First-principles data

[HSE06 on r²SCAN geometries] amorphous InGaZnO4 (a-InGaZnO4), In atom (bonded to 5 O; 3.82 Å from the defect) at interstitial H (charge -1; as H on metal; nearest metals Zn at 1.7 Å, Zn at 1.7 Å, Zn at 2.6 Å, Zn at 2.8 Å and Zn at 3.3 Å) (remark: such values missed their lab check, which had only other elements; a learned potential made the glass; usually not the lowest form at this charge; includes a lasting rearrangement of the glass): QCC C_Q for In-115 = -225 MHz
[r2SCAN] amorphous In2O3 (a-In2O3), In atom (bonded to 5 O at 2.11 to 2.17 Å), defect-free, quenched sample 4 (remark: such values missed their lab check, which had only other elements; a learned potential made the glass): QCC C_Q for In-115 = 279 MHz, electric-field-gradient (EFG) asymmetry η = 0.09
[LAK on r²SCAN geometries] amorphous In-Ga-Zn-O (In:Ga:Zn = 10:1:1), In atom (bonded to 6 O; 2.96 Å from the defect) at interstitial H (charge -1; as H on metal; nearest metals In at 2.0 Å, In at 2.0 Å, In at 2.5 Å, In at 3.0 Å and Zn at 3.1 Å) (remark: such values missed their lab check, which had only other elements; a learned potential made the glass; usually not the lowest form at this charge): QCC C_Q for In-115 = -134 MHz
[LAK on r²SCAN geometries] amorphous In-Ga-Zn oxide (In:Ga:Zn = 4:2:3), In atom (with a share of the trapped electrons; neighbours O at 2.13, 2.15, 2.16 and 2.37 Å; nearest metal Zn at 2.78 Å; 2.76 Å from the defect) at an O vacancy holding one H (charge -1; as H on metal; the missing O was bonded to 2 In and 2 Zn; nearest metals In at 2.1 Å, Zn at 2.2 Å, Zn at 2.3 Å, In at 2.4 Å and In at 2.8 Å) (remark: such values missed their lab check, which had only other elements; a learned potential made the glass; it may ionize in a larger cell; metals trap two of the electrons, and in HSE06 such forms are almost never as stable as charge +1): QCC C_Q for In-115 = 292 MHz, electric-field-gradient (EFG) asymmetry η = 0.43
[LAK on r²SCAN geometries] amorphous In-Ga-Zn oxide (In:Ga:Zn = 3:1:2), In atom (bonded to 5 O at 2.05 to 2.31 Å), defect-free, quenched sample 1 (remark: such values missed their lab check, which had only other elements; a learned potential made the glass): QCC C_Q for In-115 = -205 MHz
[r2SCAN] amorphous In-Ga-Zn oxide (In:Ga:Zn = 4:1:1), In atom (bonded to 5 O; 3.80 Å from the defect) at an O vacancy (charge +2; the missing O was bonded to 3 In and 1 Ga; nearest metals In at 2.2 Å, In at 2.3 Å, In at 2.4 Å, Ga at 2.4 Å and In at 3.1 Å) (remark: such values missed their lab check, which had only other elements; a learned potential made the glass): QCC C_Q for In-115 = -88 MHz, electric-field-gradient (EFG) asymmetry η = 0.57
[r2SCAN] a-In-Zn-O (cation ratio In:Zn = 5:1), In atom (bonded to 4 O; 3.88 Å from the defect) at an O vacancy holding two H (charge +2; as one H on metal and a hydroxyl; the missing O was bonded to 4 In and 1 Zn; nearest metals Zn at 2.0 Å, In at 2.3 Å, In at 2.6 Å, In at 2.7 Å and In at 2.8 Å) (remark: such values missed their lab check, which had only other elements; a learned potential made the glass): QCC C_Q for In-115 = 319 MHz, electric-field-gradient (EFG) asymmetry η = 0.88